## a-InGaZnO₄ (cooling rate 270 K/ps), O atom (neighbours Ga at 1.95 Å (which has 5 O), Zn at 2.02 Å (5 O), Zn at 2.04 Å (4 O), In at 2.25 Å (5 O)), defect-free, quenched sample 5
DFT-r2SCAN results
remark: not checked against measurements; a learned potential made the glass
initial-state chemical shift of the O 1s binding energy from its mean in the defect-free film: -0.05 eV

## amorphous Ga-Zn oxide (Ga:Zn = 1:2), O atom (bonded to 4 Zn; 3.27 Å from the defect) at an O vacancy (charge 0; the missing O was bonded to 2 Ga and 1 Zn; nearest metals Ga at 1.5 Å, Ga at 1.6 Å, Zn at 2.0 Å, Zn at 2.7 Å and Zn at 3.6 Å)
DFT-r2SCAN results
remark: not checked against measurements; a learned potential made the glass; with the core hole its sign may differ
initial-state chemical shift of the O 1s binding energy from its mean in the defect-free film: 0.29 eV
initial-state contribution to the O 1s binding energy shift, referenced to the same atom with no defect present: 0.20 eV